DFT results

Calculations on EuRbPO4 in Pnma with DFT-r2SCAN (remark: has imaginary modes) yield a most imaginary phonon frequency of -55 cm-1, a highest phonon frequency of 1079 cm-1 and a highest longitudinal phonon frequency at gamma of 1079 cm-1.